Computed values

Task: estimate the G0W0@ωB97X-D3(BJ)//ωB97X-D3(BJ) result for gaseous SeCl(NMe2) (name: chloro(dimethylamido)selenium) (remark: not checked against measurements).
Answer: binding energy of the occupied level numbered 12 from the HOMO, degenerate sets counted once 22.5 eV, binding energy of the occupied level numbered 13 from the HOMO, degenerate sets counted once 23.6 eV, binding energy of the occupied level numbered 14 from the HOMO, degenerate sets counted once 25.2 eV and binding energy of the occupied level numbered 15 from the HOMO, degenerate sets counted once 28.9 eV

Task: estimate the G0W0@ωB97X-D3(BJ)//ωB97X-D3(BJ) result for gaseous BEt2Cl (name: chlorodiethylborane) (remark: not checked against measurements).
Answer: binding energy of the occupied level numbered 12 from the HOMO, degenerate sets counted once 20.7 eV, binding energy of the occupied level numbered 13 from the HOMO, degenerate sets counted once 24.2 eV and binding energy of the occupied level numbered 14 from the HOMO, degenerate sets counted once 25.4 eV